- IrCeSb in Pnma, neutral cerium-site vacancy, 24-atom cell, μi = μi(pure element): MS1 defect formation energy 3.74 eV
- Fe4VTa in F-43m, neutral tantalum-site vacancy, 24-atom cell, μi = μi(pure element): DFT (r2SCAN) (remark: doubtful) defect formation energy 2.71 eV
- RuK2F2Cl4 in C2/m, neutral native ruthenium interstitial, 36-atom cell, μi = μi(pure element): DFT-PBEsol (remark: doubtful) defect formation energy 2.86 eV
- PtHf6Te2 in P31m, neutral tellurium-site vacancy, 27-atom cell, μi = μi(pure element): DFT (r2SCAN) defect formation energy 3.81 eV
- Sr2Au4AgSn3 in P-4m2, neutral Au-on-Sn antisite (4-fold site), 30-atom cell, from the pure elements: DFT-PBEsol defect formation energy 0.85 eV
- ZrSSe in P2/m, neutral sulfur-site vacancy, 24-atom cell, μi = μi(pure element): rVV10 defect formation energy 3.33 eV
- Al6GaP4As3 in R3m, neutral arsenic-site vacancy (site 1 of 3), 42-atom cell, μi = μi(pure element): PBEsol+D3(BJ) (remark: doubtful: it includes the strain energy of another functional's geometry) defect formation energy 3.93 eV
- Ni6HfSi4 in P-6m2, neutral interstitial hydrogen, 33-atom cell, μi = μi(pure element): DFT (r2SCAN) defect formation energy 0.73 eV
- AgPdPtMg in Pmmm, neutral magnesium-site vacancy, 32-atom cell, μi = μi(pure element): DFT (r2SCAN) defect formation energy 3.13 eV
- AuPd8Ca3 in Cm, neutral calcium-site vacancy (next to 3 Au, 1 Ca and 12 Pd), 36-atom cell, μi = μi(pure element): hybrid DFT (HSE06) (remark: doubtful: it includes the strain energy of another functional's geometry) defect formation energy 4.04 eV
- Ba2In3Ga4Sn in P-4m2, neutral Ga vacancy (site 3 of 3), 30-atom cell, from the pure elements: r2SCAN+D3(BJ)-ATM+SOC (remark: doubtful: it includes the strain energy of another functional's geometry) defect formation energy 0.84 eV
- RbAlS2 in C2, neutral Rb vacancy, 32-atom cell, from the pure elements: DFT (r2SCAN) (remark: doubtful: it includes the strain energy of another functional's geometry) defect formation energy 4.15 eV
- B2 TiBe, neutral titanium-site vacancy, 64-atom simulation cell, Be-rich chemical potentials: PET-OMat-S+D3(BJ) (machine-learned potential) defect formation energy 2.61 eV
- ordered AlAs0.25Sb0.75 in I-42m, neutral antimony-site vacancy (site 2 of 3), 32-atom cell, μi = μi(pure element): PET-MAD-S 1.6+D3(BJ) (machine-learned potential) defect formation energy 3.74 eV
- KBrF4 in I4/mcm, neutral potassium-site vacancy, 24-atom cell, μi = μi(pure element): DFT (r2SCAN) defect formation energy 6.57 eV
- Sn4BiTe5 in R-3m, neutral Te vacancy (site 1 of 3), 30-atom cell, from the pure elements: hybrid DFT (HSE06) (remark: doubtful: it includes the strain energy of another functional's geometry) defect formation energy 1.13 eV